Computed values

When O8 V2 W1 (space group P212121) is calculated with r2SCAN+U, the incompressibility is 43 GPa.

We ran r2SCAN, from the Fermi surface on Sb1 Te4 Y1 (space group P4/nmm) and found that its ⟨ω_p⟩ is 6.74 eV.